{"formula": "Hf3Se2S", "sg": "P-62m", "xc": "r2SCAN+rVV10", "volume [Å³ per atom]": 18.4}
{"formula": "Na2O4PRb", "sg": "Pmn21, orthorhombic", "xc": "r²SCAN", "density [g/cm³]": 3.15, "cohesive energy [eV/atom]": 4.56}
{"formula": "AlGaMgN4Si", "sg": "I-4, tetragonal", "case": "(110) facet", "xc": "r²SCAN", "surface energy [J/m²]": 2.26}
{"formula": "B2BeC2", "sg": "Pmmn, orthorhombic", "xc": "MPB, on r2SCAN with the gap of HSE06", "least pitch of two waveguides at 1550 nm [nm]": 1290}
{"formula": "F3Nb2O3", "sg": "R-3m, rhombohedral", "xc": "r2SCAN+rVV10", "density [g/cm³]": 3.89, "energy above competing phases [meV/atom]": -17, "cohesive energy [eV/atom]": 6.24, "states at Fermi level [per eV per atom]": 0.31}
{"formula": "CsGaMgTe3", "sg": "Cmcm, orthorhombic", "xc": "optB86b-vdW", "energy of formation [eV per atom]": -0.78}
{"formula": "Ni7VO8", "sg": "Fm-3m", "xc": "r2SCAN+U", "net moment [μB per atom]": 0.31}
{"formula": "Hg3I2Te2", "sg": "I213, cubic", "xc": "r2SCAN+rVV10", "calculated band gap [eV]": 1.87, "experiment": "Hg3I2Te2 (C2/c): band gap = 1.93 eV"}
{"formula": "AsCdIn3Se4", "sg": "P3m1, trigonal", "xc": "r2SCAN+rVV10", "density [g/cm³]": 5.60, "energy above competing phases [meV/atom]": 44, "cohesive energy [eV/atom]": 3.16, "states at Fermi level [per eV per atom]": 0.02}
{"formula": "CaLaAgSe2S", "sg": "Cmcm", "case": "(132) surface", "xc": "r²SCAN", "surface energy [J/m²]": 0.63}
{"formula": "ScGe2", "sg": "Cmcm", "xc": "r²SCAN", "volume [Å³ per atom]": 18.4}
{"formula": "As4BrRb3Zn4", "sg": "P4/mmm, tetragonal", "xc": "GGA-PBEsol", "density [g/cm³]": 4.96, "energy above competing phases [meV/atom]": 16, "states at Fermi level [per eV per atom]": 0.20}
{"formula": "As4Sc5Se", "sg": "Immm, orthorhombic", "xc": "phonons alone in r2SCAN, at 300 K", "mean free path of electrons at 300 K in r2SCAN, with any correction for spin-orbit coupling [nm]": 16.7, "phonon-limited resistivity at 300 K [μΩ cm]": 17.78}
{"formula": "N3NdW", "sg": "Pna21, orthorhombic", "case": "(111) facet", "xc": "r²SCAN", "remark": "may be polar", "surface energy [J/m²]": 1.66}
{"formula": "B4C3ScZr4", "sg": "P3m1, trigonal", "xc": "r²SCAN", "volume [Å³ per atom]": 11.7}
{"formula": "GeInS", "sg": "P3m1, trigonal", "xc": "r2SCAN+rVV10", "bulk modulus [GPa]": 31}
{"formula": "Bi3Ho8O8Te", "sg": "P-3m1, trigonal", "xc": "r²SCAN", "shear modulus [GPa]": 40, "Young's modulus [GPa]": 107}
{"formula": "Sr4Ti4O11", "sg": "P4/mmm", "case": "double counting: following, bands: r2scan, kelvin: 600, wavelength: 633", "xc": "r2SCAN+DMFT at 600 K with no U on the anions", "paramagnet's gap in DMFT's optics [eV]": 0.0, "reflectance at 633 nm by DMFT [%]": 8, "absorption coefficient at 633 nm by DMFT [per μm]": 3.2, "weight of the conductivity under 0.5 eV by DMFT, as a share of the bands' [%]": 80, "solar absorptance of a metal's flat surface by DMFT [%]": 78, "daylight transmittance of a 10 nm film by DMFT [%]": 94}
{"formula": "CuOZr3", "sg": "Cmcm, orthorhombic", "xc": "r²SCAN", "volume [Å³ per atom]": 16.4}
{"formula": "PdPt4S5", "sg": "P42/mmc, tetragonal", "xc": "r²SCAN", "shear modulus [GPa]": 32, "Young's modulus [GPa]": 90}
{"formula": "Gd2N2O5Ta2", "sg": "I4122, tetragonal", "case": "(301) facet", "xc": "r²SCAN", "surface energy [J/m²]": 1.45}
{"formula": "Cs2Al2OSe3", "sg": "P-1", "xc": "r²SCAN", "electronic permittivity by r2SCAN": 3.31}
{"formula": "ZrO(SeO3)", "sg": "Pnma", "xc": "r2SCAN+D4", "volume [Å³ per atom]": 14.9}
{"formula": "marcasite-type OsSb2", "case": "(101) facet", "xc": "r²SCAN", "surface energy [J/m²]": 1.24}